Simulation summary

We ran MACE-MPA-0 (machine-learned potential) on monoclinic ordered BaZn₀.₇₅Cd₀.₂₅OSe (Pm, #6) (remark: doubtful: the cell and its end members may not have kept one structure) and found that its energy of mixing from BaZnOSe and BaCdOSe in the Pm structure is 2.967 meV/atom.
When monoclinic ordered BaZn₀.₅Cd₀.₅OSe (Pm, #6) is calculated with LDA (remark: doubtful: it includes the strain energy of another functional's geometry), the energy of mixing from BaZnOSe and BaCdOSe in the Pm structure is 10.79 meV/atom.